Calculated properties

We ran DFT (LDA) on a two-dimensional crystal of ZrSeTe (bilayer, 0° twist, Se atop Se) (remark: doubtful) and found that its work function Φ is 5.12 eV.